Calculations on monoclinic Mg₂Cd₄Se₃STe₂ (C2) with PBEsol+D3(BJ) (remark: doubtful: it includes the strain energy of another functional's geometry) yield a formation energy per atom of -0.6 eV per atom.

Calculations on trigonal Al₃InP₃Sb (P3m1) with MACE-MPA-0 (machine-learned potential) yield a formation energy per atom of -0.4 eV per atom.

With PET-OMat-S (machine-learned potential), we obtain for orthorhombic Ni₄Fe (Immm) a formation energy per atom of 0.0 eV per atom.

Calculations on tetragonal AlNb₂Zr (P4/mmm) with DFT (PBEsol) yield a computed E_gap of 0.0 eV.

Calculations on D019 InSc₃ with HSE06 hybrid DFT yield a formation energy per atom of -0.3 eV per atom.

Calculations on orthorhombic ZnPb₃SSe₃ (Amm2) with HSE06 hybrid DFT yield a formation energy per atom of -0.6 eV per atom.

Calculations on monoclinic PbCaC₄N₄S₄ (C2) with DFT-LDA yield a computed E_gap of 2.6 eV.

Calculations on tetragonal In₂Pt₂CdMg (P4̄m2) with DFT (PBEsol) yield a mean density of states in a window of roughly ±0.2 eV centred on E_F of 0.410 states/eV per atom, a Hill shear modulus of 22.75 GPa, a Young's modulus E in the Hill approximation of 63.34 GPa, a second-order elastic constant C11 of 131.3 GPa, a second-order elastic constant C12 of 81.86 GPa and a second-order elastic constant C13 of 80.05 GPa.

With vdW-DF-cx, we obtain for orthorhombic IrMo (Amm2) (remark: doubtful: it includes the strain energy of another functional's geometry) a formation energy per atom of -0.2 eV per atom.

With r2SCAN+D4, we obtain for Ba2CN2Br2 (C2/m) (-0.5% biaxial strain in the (001) plane) a minimum optical phonon frequency ω_min at the Γ point (imaginary modes negative) of 61.80 1/cm, a mean high-frequency relative permittivity of 3.209 and an orientationally averaged refractive index in the long-wavelength limit of 1.791.

With WC, we obtain for ScCuCoGa (F-43m) (on the lattice of ScIrCoGa) a mean density of states in a window of roughly ±0.2 eV centred on E_F of 0.763 states/eV per atom, a ⟨v_F⟩ of 3.707 10⁵ m/s and a max. atomic spin moment m_s of 0.000 μB.

Calculations on orthorhombic ZnHg₂BeTe₄ (Pmm2) with MACE-MPA-0 (machine-learned potential) (remark: without LO-TO splitting) yield a maximum zone-center phonon frequency (no LO-TO splitting) of 426 1/cm.

Calculations on rhombohedral AlInO₃ (R3̄) (on the lattice of GaAlO3) with B1WC yield a computed minimum direct band gap of 5.413 eV.

With HSE06 hybrid DFT, we obtain for InAl5As4Sb2 (P3m1) a computed minimum direct band gap of 0.254 eV.

Calculations on trigonal Nb₂Li₂Se₃S (P3m1) with r2SCAN meta-GGA yield a mean atomic volume of 18 Å3/atom.

Calculations on rhombohedral InKLi₂Cl₆ (R3̄) with r2SCAN meta-GGA yield a mean atomic volume of 27 Å3/atom.

With DFT (PBEsol), we obtain for trigonal In₂Co₂Ge (P3̄m1) a mean atomic volume of 16 Å3/atom.

With DFT-LDA, we obtain for rhombohedral RhCaF₆ (R3̄) (remark: doubtful: it includes the strain energy of another functional's geometry) a formation energy per atom of -2.6 eV per atom.

Calculations on orthorhombic GaScTe₃ (Cmc2₁) with r2SCAN+D3(BJ) yield a mean atomic volume of 31 Å3/atom.

With DFT (PBEsol), we obtain for CaAgPtGe2 (I-4m2) a resistivity–mean free path product in the basal plane of 13.59 10⁻¹⁶ Ω m², a ρ_0λ along c of 11.31 10⁻¹⁶ Ω m², a ν_VRH of 0.362, a speed of sound (longitudinal, polycrystalline) of 3.946 km/s, a polycrystalline transverse sound velocity of 1.833 km/s and a Debye characteristic temperature from elastic data of 229.6 K.

Calculations on orthorhombic Al₂GaAgIr₂Ti₃ (Amm2) with HSE06 hybrid DFT yield a formation energy per atom of -0.7 eV per atom.

Calculations on RbScTe2 (P63/mmc) with DFT (PBEsol) (remark: without LO-TO splitting) yield a maximum zone-center phonon frequency (no LO-TO splitting) of 243 1/cm.

Calculations on rhombohedral Zn₃Cd₄S₅Te₂ (R3m) with HISS yield an average electron effective mass of 0.17 m₀.

With HISS, we obtain for chalcopyrite SnCdP₂ (I4̄2d) a mean atomic volume of 25 Å3/atom.

With r2SCAN+D3(BJ), we obtain for monoclinic SnBr₂I₂ (C2/c) a formation energy per atom of -0.8 eV per atom.

Calculations on orthorhombic InGaAg₂Sr (Imm2) with BEEF-vdW yield a mean atomic volume of 25 Å3/atom.

Calculations on trigonal Al₂PdPt₃Y₂ (P3m1) with DFT (PBEsol) yield a computed E_gap of 0.0 eV.

With PET-MAD-S 1.6 (machine-learned potential), we obtain for tetragonal Pt₂MoTa₅ (P4̄m2) a Hill shear modulus of 57.48 GPa, a Young's modulus E in the Hill approximation of 157.0 GPa, a maximum phonon frequency at Γ (simulation cell) of 255.6 1/cm, an energy relative to the composition-weighted average of Mo₃Pt and Ta₃Pt in their Pm3̄n forms of -30.82 meV per atom, a ν_VRH of 0.366 and a speed of sound (longitudinal, polycrystalline) of 3.973 km/s.

With rMS-RPBEl, we obtain for trigonal PdCu₂Mg₆ (P3̄m1) a formation energy per atom of -0.2 eV per atom.

Calculations on monoclinic AlLuCl₆ (C2) with MACE-MPA-0+D3(BJ) (machine-learned potential) (remark: without LO-TO splitting) yield a maximum zone-center phonon frequency (no LO-TO splitting) of 352 1/cm.

Calculations on orthorhombic TlRbGeCl₅Br (Imm2) with r2SCAN meta-GGA yield a mean atomic volume of 28 Å3/atom.

Calculations on trigonal Nb₃MoC₂N₂ (P3m1) with DFT (PBEsol) yield a formation energy per atom of -0.7 eV per atom.